Simulation summary

* Zr2In (space group P63/mmc, #194), neutral vacancy on the zirconium sublattice (14-fold site), 36-atom supercell: GGA-PBEsol density of states within about 0.4 eV of the Fermi level 0.984 states/eV per atom